Simulation summary

Formula, Symmetry, Case, Theory, Remark, Formation energy from the elements [eV atom⁻¹]
TiSnSe₄, P2/m, "isolated sheet, 1 ML", PET-OMat-S (machine-learned potential), doubtful: it includes the strain energy of another functional's geometry, -0.67
AgFeAs, P4/nmm, -, PBE, doubtful: it includes the strain energy of another functional's geometry, 0.12
NbMo₂WSe₈, Pmm2, -, RPBE, doubtful: it includes the strain energy of another functional's geometry, -0.59
thiospinel CuTi₂S₄, Fd-3m, -, PBEsol, -, -1.24